Computed values

one Rh atom on free-standing monolayer 1H-MoS2 with two S vacancies, one in each face and as close as they can be
functional: rev-vdW-DF2 on r2SCAN+rVV10 geometries
remark: not checked against measurements
penetration barrier through the sheet from the landing site: 2.68 eV